Computed values

Formula  Space group  Functional  V/N [Å3/atom]
BaMgCu2  P63/mmc  r2SCAN meta-GGA  24.9
BaGe2Mg3  C2/m, No. 12  r2SCAN meta-GGA  24.6
LuCrO2  P2/c  r2SCAN+U  15.1
Ba6Cu2Mg  Immm, No. 71  r2SCAN meta-GGA  43.8